Computed values

| crystal | symmetry | system | functional | remark | result |
|---|---|---|---|---|---|
| SnZn4SiO8 | No. 216 | shear strain of +3.6% between the [110] and [001] directions | PBEsol | doubtful: the differences between the cells may be largely numerical noise or rounding | electron effective mass 0.24 m₀ |
| calcite-type gallium borate | - | - | PBE | - | calculated Eg (direct) 4.253 eV |